{"compound": "MnNi2CuN", "space_group": "P4/mmm, No. 123", "method": "hybrid DFT (HSE06)", "remark": "not the ground state", "volume [Å3/atom]": 11.3}
{"compound": "Nb5Pt3", "space_group": "Cmmm, No. 65", "method": "PET-MAD-S 1.6 (machine-learned potential)", "remark": "doubtful: it relaxed to a cell whose proportions differ from the given one's by over 8%", "volume [Å3/atom]": 16.9}
{"compound": "Li2ReBr5Cl", "space_group": "P1", "method": "r²SCAN+rVV10", "remark": "not the ground state", "volume [Å3/atom]": 24.7}
{"compound": "Cd4As3P5", "space_group": "P2, No. 3", "method": "DFT (PBEsol)", "volume [Å3/atom]": 22.8}